First-principles data

monoclinic YScTl2Se4 in P2/m, no. 10
functional: MS1
E_form: -1.38 eV/atom

cubic WMg6 in Fm-3m, no. 225
functional: optB88-vdW
E_form: 0.29 eV/atom

tetragonal ordered Mg0.25Zn0.75Co in P4/mmm, no. 123
functional: DFT (PBEsol)
E_form: 0.08 eV/atom

trigonal Hf2Nb3MoC4 in P3m1, no. 156
functional: hybrid DFT (HSE06)
remark: doubtful: it includes the strain energy of another functional's geometry
E_form: -0.43 eV/atom